First-principles data

According to PET-OMat-S (machine-learned potential), RhPd in P3m1 has a cell volume per atom of 15 A^3/atom.

According to r2SCAN meta-GGA, neutral Zn_Pd (site 4 of 4) in Pd9ZnBi2 in P4/mmm (24-atom supercell) has an average outward relaxation of the first-neighbor shell around the defect of -0.017 Å and a displacement d_max of the most displaced host atom of 0.216 Å.